compound & space group & system & functional & remark & result \\
\hline
unsupported (010) nanosheet comprising 6 cationic layers of orthorhombic Pbcn-ZrO$_2$ & - & indices for (a, b, c) = (5.0, 5.6, 5.2) Å, 1 H$_2$O(ads) per 26 Å² on each side & PBEsol on r2SCAN+rVV10 geometries & not checked against measurements; the Pbcn crystal isn't quite a minimum; it may have no barrier to the lower form; only metastable & E$_{rel}$ w.r.t. monoclinic P21/c bulk and H$_2$O(g) at 0 K 304.2 meV per cation \\
gas-phase silylation reaction Cu(acac)2 + SiH$_2$Cl$_2$ ⟶ Cu(SiHCl$_2$)(acac) + H(acac) & - & Hacac: acetylacetone (enol), acac: acetylacetonate & transition-state theory with Eckart tunneling on PW6B95-D3(BJ)//ωB97X-D3(BJ) & not checked against measurements & log10 of the high-pressure-limit rate constant (cm³ molecule⁻¹ s⁻¹) at 100 °C -33.0; log10 of the high-pressure-limit rate constant (cm³ molecule⁻¹ s⁻¹) at 200 °C -29.2; log10 of the high-pressure-limit rate constant (cm³ molecule⁻¹ s⁻¹) at 300 °C -26.7; log10 of the high-pressure-limit rate constant (cm³ molecule⁻¹ s⁻¹) at 400 °C -24.9 \\
RuO(chd)* → RuO* + chd* on the Ru(0001) surface & - & chd: 1,3-cyclohexadiene & r2SCAN+rVV10//rev-vdW-DF2 & the same calculation in rev-vdW-DF2 missed its lab check; an adsorbate's ring lies on the surface, and has nearly left its metal; the barrier may be too low, as DFT didn't follow the whole path & forward activation barrier from the adsorbed reactant 0.92 eV \\
surface reaction CF$_2$C(O)CC(CF$_3$)O_ads → CF$_3$C(O)CC(CF)O_ads + F_ads on single-crystal Rh(100) & - & - & r2SCAN+rVV10//rev-vdW-DF2 & not checked against measurements & reaction energy with each species adsorbed separately -0.80 eV \\
a-SiO$_2$ with an areal fluorine density of 4.1×10¹⁴ cm⁻² & - & etch step (*O)SiF3 + Cl(g) → *O• + SiClF3(g) (Cl• breaking the last Si-O back bond, from the Si side; once the site has reacted with 1 HF), initial bond lengths at one Si site: Si–F 1.56, 1.56, 1.57 Å, Si–O 1.60 Å, cell area 1.45 nm² & r2SCAN+rVV10 & this method missed its lab check on barriers; one patch of a glass that a learned potential made; one site of one small amorphous model; semilocal DFT tends to lower or remove radicals' barriers; the surface is metastable, as it has a lower form; without the halogen atom's spin-orbit coupling & ΔE$_{TS}$ (relative to the separated reactants) 0.80 eV \\
isolated Ru adatom on monolayer WSe$_2$ under 3% biaxial tensile strain & - & - & transition-state theory on HSE06//r2SCAN+rVV10 with r2SCAN+rVV10's prefactor & the same calculation in r2SCAN+rVV10 missed its lab check on barriers & rate constant k$_{hop}$(25 °C) per path, easiest direction 2.1e-05 s⁻¹; rate constant k$_{hop}$(100 °C) per path, easiest direction 0.069 s⁻¹; rate constant k$_{hop}$(250 °C) per path, easiest direction 730 s⁻¹; rate constant k$_{hop}$(400 °C) per path, easiest direction 120000 s⁻¹ \\
a-InGaO (In:Ga = 1:5) & - & Ga atom (bonded to 5 O at 1.86 to 2.00 Å), defect-free, melt-quenched sample 7 & r2SCAN with semicore states & such values missed their lab check; a learned potential made the glass; the sign means little, as η is near 1 & gallium-71 quadrupolar coupling C_Q -16.9 MHz \\
Ru$_2$Al$_3$ & I4/mmm & Ga diffusion via vacancies, replacing aluminum, with an aluminum-site vacancy as its partner & optB86b-vdW on r2SCAN geometries & not checked against measurements; an upper bound; activation energies built on it missed their lab check & migration energy in the (001) plane 0.83 eV; upper bound on the 3D migration barrier 3.23 eV; highest saddle-point energy for solute jumps, relative to the most stable solute–vacancy pair 0.59 eV \\
amorphous InGaZnO$_4$ (a-InGaZnO$_4$) & - & O atom (bonded to 1 In, 1 Ga and 2 Zn; 2.68 Å from the defect) at an O vacancy with one H 2.1 Å away (charge -1; as H on metal; the missing O was bonded to 1 Ga and 2 Zn; the metals nearest to the vacant site are Zn at 1.4 Å, Ga at 1.6 Å, Zn at 2.8 Å, Zn at 3.4 Å and Zn at 3.6 Å) & LAK on r2SCAN geometries & such values missed their lab check; a learned potential made the glass; metals trap two of the electrons, and in HSE06 such forms are almost never as stable as charge +1 & ¹⁷O quadrupolar coupling constant C_Q 4.04 MHz \\
4H-SiC & - & Mg$_{Si}$-V$_{C}$ associate, 4H polytype, 0 charge state, C site with 4 Si neighbors at 1.88–1.90 Å and Si site with 4 C neighbors at 1.88–1.89 Å & DFT-r2SCAN & such values missed their lab check & C 1s binding energy shift relative to defect-free bulk in the initial-state approximation (single atom 2.5 Å from the defect centre) -1.09 eV; initial-state C 1s core-level binding-energy shift relative to the perfect crystal, averaged over 2 atoms 2.6 Å from the defect center -1.15 eV; C 1s binding energy shift relative to defect-free bulk in the initial-state approximation (single atom 2.9 Å from the defect centre) 0.34 eV; initial-state C 1s core-level binding-energy shift relative to the perfect crystal, averaged over 4 atoms 3.2 Å from the defect center 0.35 eV; initial-state C 1s core-level binding-energy shift relative to the perfect crystal, averaged over 2 atoms 3.6 Å from the defect center 0.41 eV; initial-state C 1s core-level binding-energy shift relative to the perfect crystal, averaged over 2 atoms 3.8 Å from the defect center 0.39 eV \\
aqueous-phase Si-N cleavage by HF + HCl in Si(NHSiH$_3$)(NH$_2$)$_2$-NH$_2$ (SiN cluster model) & - & associative reaction path, 1 M etchant as a preformed complex, 3 added explicit waters & r2SCAN-D4/SMD//B3LYP-D4 & this method missed its lab check; the change with temperature is unreliable; ωB97M-V's Si-N barriers are far below those from measured etch rates & log10 of the Eyring rate constant per bond (s⁻¹) at 80 °C and 1 M preassociated etchant 8.3 \\
cubic In$_2$O$_3$ & - & Ga$_{In}$-Mo$_{In}$ associate, charge +1, spin 1, on the In site with 6 O at a mean 2.18 Å and the In site with 6 O at a mean 2.19 Å, about C1 symmetry, nucleus: In with 6 O at 2.12 to 2.25 Å, 3.32 Å from the atom with the most spin & DD-PBE0 on HSE06 geometries & the isotropic part lacks core polarization & isotropic hyperfine coupling constant a$_{iso}$ for ¹¹⁵In 114 MHz; axial component of the ¹¹⁵In hyperfine tensor, (A∥ − a$_{iso}$)/2 1.92 MHz \\
MgZnO$_2$ (Pmc21) with Cl replacing 6.25% of the O atoms, i.e. 2.6×10²¹ Cl atoms per cm³ & - & ordered alloy, periodic array of neutral dopants, site beside 2 Mg and 2 Zn, at the undoped r2SCAN lattice, site symmetry m, no spin-orbit coupling & LAK on r2SCAN geometries & not checked against measurements; another form is close in energy, and other methods may prefer it & band velocity at E$_F$ normalised to the undoped value after correction for band folding by the dopant array 1; spectral weight retained by the unfolded band at E$_F$ 95 %; projection of the band onto Cl atoms at the Fermi surface 3.0 %; wavefunction weight of the undoped band on the replaced atom at k$_F$ 3.5 % \\
Si & Fd-3m & Ar interstitial at the Lomer dislocation, Burgers vector 1/2⟨110⟩, line along ⟨110⟩, glide plane (001), core structure: 5/7 ring, one defect per 15.4 Å of line & dielectric-dependent r2SCAN hybrid on r2SCAN geometries & the same calculation in r2SCAN missed its lab check; the crystal between the cell's cores is strongly sheared & dislocation binding energy of the defect with charge 0, positive if attractive 3.93 eV \\
bare W(110) & - & O atom (in OH; bonded to H, and to 3 W of the surface) of the adsorbed product of the step H2O → OH* + H* (H2O dissociates at a bond to H), coverage 0.88 per nm² & r2SCAN on r2SCAN+rVV10 geometries & the product may have lower forms & O Bader charge (ground state) -1.35 e; Bader charge on O in the core-hole state, including the charge of the hole -0.93 e; ΔN$_{Bader}$ of the adsorbate (core-hole state minus ground state, overestimates charge transfer) 0.45 \\
ZnO & - & Ga$_{Zn}$-V$_{Zn}$ associate, most favourable atomic arrangement for each defect charge & HSEsol & not checked against measurements & ΔV$_{rel}$ (q = -1, E$_F$ = E$_V$) 0.2 Å^3; defect relaxation volume in charge state -1 at E$_F$ = E$_{CBM}$ -2.1 Å^3; biaxial strain coefficient of the formation energy ((001) plane, tensile strain positive) in charge state -1, Fermi energy at the valence-band maximum -15 meV/%; formation energy change per unit tensile strain under [100] uniaxial stress, q = -1, E$_F$ at the valence band maximum -4 meV/% \\
bare, unpassivated (100) TiN & - & C atom (in C4H10Ga; bonded to 2 H, C and Ga; one of 2 alike) of the adsorbed product of the step GaEt3 → GaEt2* + Et*, areal coverage of 0.86 per square nanometer & RPBE ΔSCF on r2SCAN+rVV10 geometries & not checked against measurements; the product may have lower forms & core-level C 1s binding-energy shift (relative to C bonded to 2 H, C and Ga in gaseous GaEt3, after adding the adsorbate-free surface's work function) -2.65 eV \\
a-InZnO (In:Zn = 1:5) & - & O atom (bonded to 4 Zn; 2.96 Å from the defect) at interstitial H (charge -1; as H on metal; nearest metals Zn at 1.6 Å, Zn at 1.8 Å, Zn at 2.2 Å, Zn at 3.3 Å and Zn at 3.3 Å) & DFT-r2SCAN & such values missed their lab check; a learned potential made the glass; usually not the lowest form at this charge; includes a lasting rearrangement of the glass & ¹⁷O quadrupolar coupling constant C_Q -3.72 MHz; electric-field-gradient (EFG) asymmetry η 0.76 \\
adsorbate-free Ir(111) surface & - & ordered monolayer of the amine C12H27N (R-NH2 → RNH2*, R = dodecyl), Γ = 3.93 molecules nm⁻², 1/cell & rev-vdW-DF2 & - & gauche defect count of the molecular tails 0 per cell; mean number of adsorbate–substrate bonds 1 per molecule; adsorbate–surface N–Ir bond length 2.18 Å \\
pristine monoclinic HfO$_2$(001) & - & F atom (bonded to B) of intact adsorbed BF3, areal coverage of 0.95 per square nanometer & r2SCAN ΔSCF on r2SCAN+rVV10 geometries & its lab check passed, but had no case like this; the surface is metastable, as it has a lower form; partly dissociated, with a bond stretched by over 18%; at best metastable, as a reacted form is lower; a bond of the surface opens & F 1s binding energy (referenced to the vacuum level of the adsorbate-free surface, calibrated to one measured line) 692.05 eV \\
amorphous Ga-Zn oxide (Ga:Zn = 2:1) & - & O atom (bonded to 3 Ga at 1.84 to 2.02 Å), defect-free, quenched sample 7 & r2SCAN with semicore states & such values missed their lab check; a learned potential made the glass & ¹⁷O quadrupolar coupling constant C_Q 5.72 MHz \\
the gas-phase dissociation Pt(CO)3(py)⁻ (in loosely held pieces) → Pt(CO)3⁻ + pyridine & - & py: pyridine & ωB97M-V//ωB97X-D3(BJ) & not checked against measurements & D(0 K) 0.32 eV \\
rhombohedral perovskite LaAlO$_3$ & - & Ce$_{Al}$ & r2SCAN with HSE06 band edges & such peaks were too low in GaN; not checked against measurements & peak photon energy emitted if hole capture by the 0 charge state is radiative 3.47 eV \\
ordered Ga$_{0.5}$Al$_{0.5}$Sb & P-4m2 & Co$_{Ga}$, ordered alloy, under the most favorable growth conditions for the defect, Δμ_Co = -0.6 eV and Δμ_Ga = -0.41 eV relative to the elemental phases & r2SCAN+rVV10 with HSE06 band edges & not checked against measurements & formation energy E$_f$ of the defect with charge 0 for a Fermi level at the top of the valence band 2.11 eV; formation energy E$_f$ of the defect with charge -1 for a Fermi level at the top of the valence band 2.20 eV; formation energy E$_f$ of the defect with charge -2 for a Fermi level at the top of the valence band 3.49 eV; formation energy ΔE$_f$ with the Fermi level at the center of the bandgap 1.66 eV \\
a-InGaO (In:Ga = 2:1) & - & O atom (bonded to 3 In and 1 Ga at 1.99 to 2.21 Å), defect-free, melt-quenched sample 4 & r2SCAN with semicore states & such values missed their lab check; a learned potential made the glass & ¹⁷O quadrupolar coupling constant C_Q 1.59 MHz \\
one fluorine atom on suspended monolayer 1H-WS$_2$ with a single top-side sulfur vacancy & - & saddle-point configuration for penetration & HSE06-D3(BJ) on r2SCAN+rVV10 geometries & bonds of the sheet break open & total magnetic moment 1 μ_B; calculated E$_{gap}$(Γ) for a sheet supercell of 80 atoms 0.55 eV \\
a-InGaZnO (In:Ga:Zn = 3:2:1) & - & O atom (bonded to 3 In and 1 Zn at 2.09 to 2.32 Å), defect-free, melt-quenched sample 4 & LAK on r2SCAN geometries & such values missed their lab check; a learned potential made the glass; the sign means little, as η is near 1 & ¹⁷O quadrupolar coupling constant C_Q 2.80 MHz \\
AlN & - & N$_{i}$-N$_{i}$ associate, charge +1, C1 symmetry, local vibrational mode: the highest of 3, shared by the defect's N and N & DFT-r2SCAN & - & fraction of the mode's kinetic energy on the other of the two defect N atoms 0.52; KE(N)/KE(mode) for one of the defect's two N atoms 0.35; squared amplitude of the normalized mass-weighted eigenvector on one N atom at a distance of 1.40 Å from the defect N 0.06; squared amplitude of the normalized mass-weighted eigenvector on one N atom at a distance of 1.41 Å from the defect N 0.05; polar angle θ of the displacement relative to c (other N of the two in the defect) 52 ° \\
rutile SnO2 & P42/mnm & Ga on Sn's site next to Nb on Sn's site, charge +1, spin 1/2, about Cs symmetry, nucleus: O with 1 Ga at 1.96 Å and 2 Sn at 2.09 to 2.10 Å, 2.78 Å from the atom with the most spin, mean of 2 alike & DD-PBE0 on HSE06 geometries & - & ¹⁷O A$_{iso}$ -3.39 MHz; anisotropic ¹⁷O hyperfine coupling constant b (A∥ = a + 2b) -4.92 MHz; quadrupolar coupling constant χ of oxygen-17 6.74 MHz; net unpaired spin inside the atomic Voronoi polyhedron 0.025 electrons \\
bare Cu(111) & - & C atom (in a molecule with no bond to the surface; bonded to H and 2 C; one of 6 alike) of intact adsorbed benzene, coverage 1.14 per nm² & r2SCAN+rVV10 & - & internuclear distance of the carbon-hydrogen bond 1.08 Å; C–C bond length 1.40 Å; height along the surface normal, measured from the adsorbate-free slab's topmost heavy atom 2.7 Å \\
bare cobalt (0001) substrate & - & band of the Mo-Cl stretch of Cl bonded to Co and Mo (mixed with the symmetric Co-O stretch of O bonded to two Co and Mo; 2 modes per cell) at the reacting site after the step MoO2Cl2 → MoOCl2* + O*, 0.8 nm² surface cell & r2SCAN+rVV10 & such values missed their lab check in r2SCAN+rVV10; the product may have lower forms & intensity-weighted mean harmonic frequency 322 cm⁻¹ \\
HfZrO4 & Pc & La on Zr's site next to Si on Hf's site, polar orthorhombic phase, Hf and Zr in alternate (001) planes, charge 0, spin 1/2, about C1 symmetry, nucleus: Zr with 7 O at 2.03 to 2.41 Å, 2.05 Å from the atom with the most spin & PBEsol on HSE06 geometries & a lower, rearranged state exists; the sign means little, as η is near 1 & ⁹¹Zr nuclear quadrupole coupling constant (NQCC) -30.0 MHz \\